{"compound": "intermetallic PrAu2Al2", "space_group": "P4/nmm", "system": "biaxially strained by +1.5% in the (110) plane", "method": "PBEsol", "spin polarization P close to the Fermi level [%]": 71.64, "highest spin moment of any atom [μ_B]": 2.050, "average of the two in-plane principal stresses (tension taken as positive) [GPa]": 1.437}
{"compound": "intermetallic TiWCo4", "space_group": "F-43m", "method": "PBEsol", "spin polarization P close to the Fermi level [%]": -11.12, "highest spin moment of any atom [μ_B]": 0.312}
{"compound": "intermetallic Fe4Co3Pd", "space_group": "P4/mmm", "system": "P4/mmm chemical order, 33% hetero-pairs", "method": "LDA", "spin polarization P close to the Fermi level [%]": -58.69, "highest spin moment of any atom [μ_B]": 2.603, "ΔE relative to the Im-3m configuration [meV per atom]": -41.64}
{"compound": "intermetallic Fe2CoNi", "space_group": "P4/mmm", "method": "PBEsol", "remark": "doubtful", "spin polarization P close to the Fermi level [%]": -37.44}
{"compound": "cadmium nickel oxide CdNi3O4", "space_group": "Pm-3m", "system": "-0.5% [111] uniaxial strain", "method": "PBE", "remark": "doubtful", "spin polarization P close to the Fermi level [%]": -59.90, "highest spin moment of any atom [μ_B]": 1.661}
{"compound": "Sr2ZrRuO6", "space_group": "P4/mmm", "method": "PBEsol", "spin polarization P close to the Fermi level [%]": 1.28}
{"compound": "intermetallic Ni6InSn", "space_group": "P4/mmm", "method": "PBE", "spin polarization P close to the Fermi level [%]": -39.00, "highest spin moment of any atom [μ_B]": 0.174}
{"compound": "bismuth manganese oxide BiMnO3", "space_group": "R3c", "method": "rev-vdW-DF2", "spin polarization P close to the Fermi level [%]": 97.39, "highest spin moment of any atom [μ_B]": 3.638, "relative energy vs. the R3m polymorph [meV per atom]": -30.21, "measured": "BiMnO3 (monoclinic perovskite, C2): ordered moment 3.2 μB (for Mn, 20 K, neutron powder diffraction)"}
{"compound": "YRu3GaBi", "space_group": "P-6m2", "method": "PBE", "remark": "doubtful", "spin polarization P close to the Fermi level [%]": -17.28}
{"compound": "barium ruthenium tin oxide Ba2RuSnO6", "space_group": "P4/mmm", "system": "biaxially strained by -0.5% in the (001) plane", "method": "PBEsol", "remark": "doubtful", "spin polarization P close to the Fermi level [%]": 6.86, "highest spin moment of any atom [μ_B]": 0.157}
{"compound": "erbium vanadium oxide ErVO4", "space_group": "I-4m2", "method": "PBE", "spin polarization P close to the Fermi level [%]": -97.05, "highest spin moment of any atom [μ_B]": 2.875}
{"compound": "BaSrTiRuO6", "space_group": "P4mm", "system": "biaxially strained by -2.25% in the (110) plane", "method": "PBE", "remark": "doubtful", "spin polarization P close to the Fermi level [%]": 9.82, "highest spin moment of any atom [μ_B]": 0.274}
{"compound": "hafnium tantalum titanium oxide HfTaTiO6", "space_group": "Imm2", "method": "r2SCAN", "spin polarization P close to the Fermi level [%]": 99.66, "highest spin moment of any atom [μ_B]": 0.866}
{"compound": "lithium vanadium oxide Li8VO6", "space_group": "R-3", "system": "biaxially strained by +2.25% in the (0001) plane", "method": "PBE", "remark": "doubtful", "spin polarization P close to the Fermi level [%]": 99.67}
{"compound": "cadmium cobalt oxide Cd2Co3O5", "space_group": "I-4m2", "method": "PBEsol", "remark": "doubtful", "spin polarization P close to the Fermi level [%]": -50.06}
{"compound": "spinel LiCr2O4", "system": "constrained to the LiMo2O4 lattice", "method": "LDA", "remark": "doubtful", "spin polarization P close to the Fermi level [%]": 98.08}
{"compound": "zirconium niobium titanium oxide ZrNbTi2O8", "space_group": "C222", "system": "biaxially strained by +0.8% in the (010) plane", "method": "PBE", "remark": "doubtful", "spin polarization P close to the Fermi level [%]": 33.90, "highest spin moment of any atom [μ_B]": 0.201}
{"compound": "intermetallic MnFePt6", "space_group": "P4/mmm", "system": "biaxially strained by +1.5% in the (100) plane", "method": "PBEsol", "remark": "doubtful", "spin polarization P close to the Fermi level [%]": 0.79}
{"compound": "VAlO3", "space_group": "R-3", "method": "PBEsol", "spin polarization P close to the Fermi level [%]": 99.66, "highest spin moment of any atom [μ_B]": 1.453}
{"compound": "cubic SrVO3", "method": "PBE", "remark": "doubtful: the k-mesh, or the interpolation on it, may be too coarse", "spin polarization P close to the Fermi level [%]": 15.05, "highest spin moment of any atom [μ_B]": 0.260}
{"compound": "Ba2Mn3As2O2", "space_group": "I-4m2", "system": "-3% [110] uniaxial strain", "method": "PBEsol", "remark": "doubtful", "spin polarization P close to the Fermi level [%]": -44.01}
{"compound": "praseodymium copper oxide Pr2CuO4", "space_group": "I4/mmm", "system": "-1% [100] uniaxial strain", "method": "PBEsol", "spin polarization P close to the Fermi level [%]": 96.01, "highest spin moment of any atom [μ_B]": 1.688, "applied uniaxial stress (σ > 0 for tension) [GPa]": -1.807, "measured": "unstrained Pr2CuO4 (I4/mmm): ordered moment 0.4 μB (for Cu, neutron scattering)"}
{"compound": "lithium iron cobalt oxide Li4Fe3CoO8", "space_group": "R-3m", "method": "PBEsol", "spin polarization P close to the Fermi level [%]": 0.81, "highest spin moment of any atom [μ_B]": 3.577}
{"compound": "ScFe3Mn3Sn6", "space_group": "P6mm", "system": "-0.75% biaxial strain in the (0001) plane", "method": "PBE", "spin polarization P close to the Fermi level [%]": -24.72, "highest spin moment of any atom [μ_B]": 2.453, "E_strained − E_unstrained [meV per atom]": 1.757, "average of the two in-plane principal stresses (tension taken as positive) [GPa]": -1.773}